Computed values

CoGdCsO3 (space group Cmcm) / r2SCAN+U / mean Bader atomic volume of cesium: 34.7 Å^3 / mean Bader atomic volume of gadolinium: 15.0 Å^3 / mean Bader atomic volume of cobalt: 11.2 Å^3 / mean Bader atomic volume of oxygen: 16.9 Å^3
manganese(II) tetrafluoroborate (space group C2/m) / r2SCAN+U+rVV10 / mean Bader atomic volume of manganese: 10.8 Å^3 / mean Bader atomic volume of boron: 1.0 Å^3 / mean Bader atomic volume of fluorine: 13.5 Å^3